Formula & Symmetry & System & Method & Result \\
\hline
Mg₃Pb₃Se₅Te & P3m1 & lattice parameters set to Mg₃Hg₃Se₅Te values & GGA-PBEsol & mean NN distance 2.624 Å; ⟨d_NN⟩ (Pb site, 4-fold coordination) 2.857 Å \\
Sr₃In₂Cu₂O₅Se₂ & I4/mmm & - & r²SCAN & calculated density 6.069 g cm⁻³; mean NN distance 2.341 Å; lattice constant a 4.168 Å; cell parameter along the c axis 27.02 Å; ⟨d_NN⟩ (In site, 5-fold coordination) 2.096 Å \\
intermetallic Ti₃Co₅ & Cmmm & uniaxial strain ε = +0.5% along [001] & MACE-MPA-0 (machine-learned potential) & atomic volume 12 A^3/atom \\
intermetallic Ta₃Nb₃Pt₂ & Pmm2 & - & GGA-PBEsol & Debye characteristic temperature from elastic data 331.6 K \\